compound	symmetry	case	functional	result	measured
chromium vanadate	Cmcm	temperature: 300, grain: 50	Boltzmann equation in PET-OMat, on a structure that the potential relaxed and DFT didn't	share of the lattice thermal conductivity that is tunnelling between modes at 300 K by the Boltzmann equation in a learned potential 0.94 %; share of the heat-carrying phonons' scattering that is by four-phonon collisions at 300 K by the Boltzmann equation in a learned potential 3.9 %; free path beyond which half of the heat is carried at 300 K by the Boltzmann equation in a learned potential 56.5 nm; lattice thermal conductivity along a at 300 K by the Boltzmann equation in a learned potential 24.71 W/(m K); lattice thermal conductivity along b at 300 K by the Boltzmann equation in a learned potential 21.17 W/(m K); lattice thermal conductivity along c at 300 K by the Boltzmann equation in a learned potential 23.48 W/(m K)	-
Sc6GeTe5	C2/m	-	r²SCAN+rVV10	net magnetic moment 0.00 μB per atom	-
Sr2Ni	C2/m	(201) surface	DFT-r2SCAN	surface energy 0.40 J/m²	-
MnCr₂Se₄	C2/m	-	DFT-r2SCAN	free path beyond which half of the heat is carried at 300 K by the Boltzmann equation in r2SCAN 19.6 nm; share of the heat-carrying phonons' scattering that is by four-phonon collisions at 300 K by the Boltzmann equation in r2SCAN 7.4 %	-
tellurium disulfide	R3̄m	-	DFT-HSE06	volume 27.7 Å³ per atom	-
CeFe₄Al₈	I4/mmm	-	DFT-r2SCAN	density 4.99 g/cm³; energy above competing phases -29 meV/atom; cohesive energy 4.31 eV/atom; states at Fermi level 0.53 per eV per atom	-
B20 RuGe	P213	-	r²SCAN+rVV10	formation energy -0.28 eV per atom	-
rubidium tetraperoxoniobate	I4̄2m	-	DFT-r2SCAN	formation energy -1.53 eV per atom	-
spinel magnesium indium sulfide	-	-	r²SCAN+rVV10	density 4.07 g/cm³; energy above competing phases -10 meV/atom; cohesive energy 3.83 eV/atom	density 4.132 g/cm³ (spinel, X-ray density)
Hg₈In	C2/m	(001) surface plane	r²SCAN+rVV10	work function 4.34 eV	-
indium gallium zinc oxide	R3m	-	derived from AMSET without the carriers' screening of phonons (r²SCAN's bands fitted to HSE06's, with spin-orbit coupling), and from the phonons' Boltzmann equation (r²SCAN)	peak figure of merit with electrons at 900 K for the lattice scaled from 300 K 0.0364	-
Fe₅GaAl₂	I4/mmm	-	DFT-r2SCAN	magnetisation 1.40 T; size of the spin polarisation at Fermi level 44 %	-